DFT results

Ge5Si2C (space group No. 156), at a (0001) biaxial strain of -0.5%, indices referred to the ordered structure's axes; GFN1-xTB (tight binding); density of states within about 0.4 eV of the Fermi level: 0.152 states/eV per atom
Sn2Si4C3Ge3 (space group P3m1), neutral Sn-on-Si antisite (site 1 of 4), 36-atom cell; PBE; density of states within about 0.4 eV of the Fermi level: 0.120 states/eV per atom
rock-salt TiN (space group Fm-3m), neutral Ti vacancy, 32-atom cell; PBEsol (remark: doubtful: the k-mesh, or the interpolation on it, may be too coarse); density of states within about 0.4 eV of the Fermi level: 0.407 states/eV per atom
SnVTe4 (space group No. 10), neutral Sn monovacancy (v_Sn), 24-atom supercell; rVV10; density of states within about 0.4 eV of the Fermi level: 0.729 states/eV per atom; spin polarisation near the Fermi level: 1.34 %; net spin moment of the cell: 0.437 μB; largest spin moment on one atom: 1.367 μB
hcp aluminum; PBEsol (remark: doubtful); density of states within about 0.4 eV of the Fermi level: 0.481 states/eV per atom
B1 titanium monocarbide, substitutional Hf impurity at the Ti site (Hf_Ti), 1 out of 16; PW91; density of states within about 0.4 eV of the Fermi level: 0.157 states/eV per atom
Nb4Ta2HfN7 (space group No. 12), substitutional Bi impurity at the Ta site (Bi_Ta), 1 out of 6; r²SCAN; density of states within about 0.4 eV of the Fermi level: 0.287 states/eV per atom
ordered Ta1.5Nb1.5CN2 (space group No. 8), substitutional Si impurity at the C site (Si_C) (next to 4 Nb and 2 Ta), dopant: Si, 25%; AM05; density of states within about 0.4 eV of the Fermi level: 0.370 states/eV per atom
NbNiO4 (space group No. 13); PBEsol; density of states within about 0.4 eV of the Fermi level: 0.339 states/eV per atom; spin polarisation near the Fermi level: 67.15 %; largest spin moment on one atom: 0.727 μB
SnZrSe4, atomically thin sheet; PBE; density of states within about 0.4 eV of the Fermi level: 0.196 states/eV per atom
BiTaS4 (space group Cm), neutral Ta vacancy, 36-atom cell; PBE+D3(BJ); density of states within about 0.4 eV of the Fermi level: 0.272 states/eV per atom
Os2Sc (space group No. 194); PBEsol; density of states within about 0.4 eV of the Fermi level: 0.894 states/eV per atom